First-principles data

a bilayer of H-MoSTe (S-Mo-Te from the bottom) in AbA AcA stacking, sites lettered from the bottom, anions in capitals | optB86b-vdW (remark: not checked against measurements; rough, as the gap is nearly or fully closed; sensitive to the choice of valence shells) | energy relative to AbA BaB stacking: 81.21 meV per unit cell | d$_{int}$ (distance between the layers' facing atomic planes): 3.802 Å
a bilayer of H-MoSeTe (Te-Mo-Se from the bottom) on H-MoSeTe (Se-Mo-Te from the bottom) in AbA CbC stacking, sites lettered from the bottom, anions in capitals | rev-vdW-DF2 (remark: not checked against measurements; sensitive to the choice of valence shells) | energy relative to AbA BaB stacking: 50.29 meV per unit cell | d$_{int}$ (distance between the layers' facing atomic planes): 3.739 Å